Computed values

Task: estimate the B3LYP-D4/C-PCM with no outer waters result for In(HO$_2$)(H$_2$O)$_5$²⁺ (aq) (octahedral, singlet, ligand bound by 1 O, protonated at O; ligand, in any protonation state: peroxide).
Answer: r(In–O_lig) 2.101 Å, d$_{min}$(In–OH2) 2.211 Å and longest In–O(aqua) distance 2.240 Å